DFT results

Crystal & Symmetry & Functional & Result \\
\hline
Ga4Mg2Sr & Immm & r2SCAN & absorptive part ε2 of the interband dielectric function averaged from 800 to 2500 nm 16 \\
Rh3Tl2RbF12 & R-3m & r2SCAN & K0 34 GPa \\
MnPbCl4 & I41/amd & HSE06 & maximum absolute site-projected moment within Mn spheres 4.33 μB \\
C6H12Cl4Hg2N4 & Fddd & r²SCAN with spin–orbit coupling & bandgap (r2SCAN, SOC included) 2.80 eV \\
ZnPt4Sc3 & P4/mmm & r2SCAN & interband ε2 at 3 eV 9.7; interband ε2 at 5 eV 13 \\
TiInCs2I6 & C2/m & r²SCAN with spin–orbit coupling & Ti orbital moment for magnetization along [0.77 0.01 1] -0.010 μB; Ti orbital moment for magnetization along [−0.42 0 1] 0.000 μB \\
LaYIrO6 & P-31c & r2SCAN & binding energy per atom relative to free atoms (SOC included) 5.92 eV atom⁻¹ \\
Sc6SbP2Se3 & C2/m & r2SCAN & atomic volume 20.8 Å³/atom \\
C6H6N2O4S & P21 & r²SCAN+rVV10 & bulk-to-shear modulus ratio 2.12; P-wave velocity VP 3.80 km s⁻¹; transverse sound velocity 2.05 km s⁻¹; mean sound velocity vm 2.28 km s⁻¹; Debye temp. 315 K; minimum lattice thermal conductivity 0.94 W/(m K) \\
PdCo & Cmmm & r2SCAN & volume scaling exponent of the magnetic moment 0.25; hydrostatic bulk modulus 186 GPa \\
NpCu2Cl6 & P21/c & r²SCAN+rVV10 & hole band mass in a direction inclined at 17° to [100] 4.8 m₀; b-axis hole effective mass 12 m₀; hole effective mass at 17° from the c* axis 19 m₀ \\
Y6PSe5 & C2/m & r2SCAN & elastic modulus c11 136 GPa; elastic modulus c12 44.7 GPa; elastic modulus c13 59.8 GPa; elastic modulus c22 134 GPa; elastic modulus c23 62.1 GPa; elastic modulus c33 118 GPa \\